Calculated properties

* H atom at the [1-210]-axis symmetric tilt grain boundary on the (10-12) plane of hcp Ru, most stable interstitial segregation site, A = 0.69 nm² per solute atom: r2SCAN meta-GGA (remark: this method missed its lab check) segregation energy from an interstitial site in bulk Ru (negative if bound) -0.09 eV